Mg2AlSbN4 (I-4), temperature: 300 by r2SCAN → lattice thermal conductivity in its best direction at 300 K by the Boltzmann equation in r2SCAN 56.26 W/(m K), mean lattice thermal conductivity with one isotope of each element at 300 K by the Boltzmann equation in r2SCAN 56.84 W/(m K), share of the heat-carrying phonons' scattering that is by four-phonon collisions at 300 K by the Boltzmann equation in r2SCAN 1.8 %, free path beyond which half of the heat is carried at 300 K by the Boltzmann equation in r2SCAN 203.6 nm, lattice thermal conductivity along a at 300 K by the Boltzmann equation in r2SCAN 53.02 W/(m K), lattice thermal conductivity along b at 300 K by the Boltzmann equation in r2SCAN 53.02 W/(m K)
HgGa2Si6Se2 (R-3m) by r²SCAN+rVV10 → shear modulus 25 GPa, Young's modulus 63 GPa
Hg2In4Pb3 (P-3m1), (10-10) surface by r2SCAN (remark: perhaps lowered by a distortion) → surface energy 0.37 J/m2
Fe4RuSi5 (R-3m) by PBEsol → volume 10.7 Å³/atom
TaW2ReS8 (Pmmn) by r²SCAN+rVV10 → density 7.51 g/cm³, energy above competing phases -18 meV/atom, cohesive energy 5.78 eV/atom
TiTaIrPtSi2 (Pmm2), temperature: 300 by Boltzmann equation in PET-MAD, on a structure that the potential relaxed and DFT didn't → share of the lattice thermal conductivity that is tunnelling between modes at 300 K by the Boltzmann equation in a learned potential 0.17 %, share of the heat-carrying phonons' scattering that is by four-phonon collisions at 300 K by the Boltzmann equation in a learned potential 3.1 %, free path beyond which half of the heat is carried at 300 K by the Boltzmann equation in a learned potential 206.5 nm, lattice thermal conductivity along a at 300 K by the Boltzmann equation in a learned potential 35.22 W/(m K), lattice thermal conductivity along b at 300 K by the Boltzmann equation in a learned potential 33.78 W/(m K), lattice thermal conductivity along c at 300 K by the Boltzmann equation in a learned potential 30.75 W/(m K)
CsAl2Br6F (Pa-3) by r2SCAN → formation energy -1.82 eV/atom
Li3Mg2ZnAs3 (I-4m2), bands: hse06, direction: fastest, kelvin: 300, field: 100, length: 50 by ensemble Monte Carlo (on r²SCAN's valleys corrected by HSE06) → electron mobility along the field by Monte Carlo 220 cm²/(V s)
ZnGa2GeN4 (Pmn21) by HSE06 with spin-orbit coupling where it matters, over all directions → electron effective mass 0.22 m_e
Al4ZrCN4 (R3m) by a fit to the RPA's screening (on r²SCAN's bands) → inverse range of the screening 1.37 Å⁻¹
PdO2 (Pbcn) by r²SCAN+rVV10 → magnetic moment 0.00 μB/atom
MoO2 (P63/mmc) by HSE06 → theoretical least direct gap 2.20 eV
Tl2Ag2HgZn3As4Se12 (C2), temperature: 300 by r2SCAN → lattice thermal conductivity in its best direction at 300 K by the Boltzmann equation in r2SCAN 0.29 W/(m K), mean lattice thermal conductivity with one isotope of each element at 300 K by the Boltzmann equation in r2SCAN 0.29 W/(m K), share of the heat-carrying phonons' scattering that is by four-phonon collisions at 300 K by the Boltzmann equation in r2SCAN 21.7 %, free path beyond which half of the heat is carried at 300 K by the Boltzmann equation in r2SCAN 2.3 nm, lattice thermal conductivity along a at 300 K by the Boltzmann equation in r2SCAN 0.29 W/(m K), lattice thermal conductivity along b at 300 K by the Boltzmann equation in r2SCAN 0.29 W/(m K)
SbTeI (Pnma), carriers: electrons by HSE06 with spin-orbit coupling where it matters, at 300 K → density-of-states mass of the electrons in HSE06 1.26 mₑ
PdBe3Al2 (P63/mmc) by PBEsol → shear modulus 101 GPa, Young's modulus 243 GPa
CuHgGaGeTe5 (C2) by HSE06 → theoretical least direct gap 0.66 eV, density 6.25 g/cm³, energy above competing phases 21 meV/atom
MgZn4Te5 (P3m1) by r²SCAN+rVV10 → formation energy -0.62 eV/atom
PdTl (P63/mmc) by r2SCAN → density 13.01 g/cm³, energy above competing phases 169 meV/atom, cohesive energy 3.17 eV/atom, states at Fermi level 0.60 per eV per atom
Zr3Nb11N (P4/mmm) by r2SCAN → magnetic moment 0.00 μB/atom
Cu2O3 (Fdd2) by DD-r²SCANH with spin-orbit coupling → excess of the least direct gap over the band gap by DD-r2SCANH 0.00 eV
Rb3Ba2WReSiO12 (P-1), gap: HSE06, wavelength: 589, thickness: 500 by r²SCAN with independent particles and HSE06's gap, at long wavelengths → long-wave refractive index by independent particles 1.69, long-wave birefringence by independent particles 0.016
SrLaAlSiO6 (F-43m) by r2SCAN → density 6.04 g/cm³, energy above competing phases 105 meV/atom, cohesive energy 6.46 eV/atom
SrCu4Zn2 (Pnma) by r2SCAN → theoretical band gap 0.00 eV
WRu3 (P-6m2) by r2SCAN → shear modulus 145 GPa, Young's modulus 379 GPa